Computed values

According to PBE, a (100)-oriented intermetallic RhPd2 surface (space group #12) (6.7 Å film) has an average distance from each atom to its closest neighbor of 2.716 angstrom, a geometric slab thickness excluding atomic radii of 4.598 angstrom and a minimum nearest-neighbour distance of 2.693 angstrom.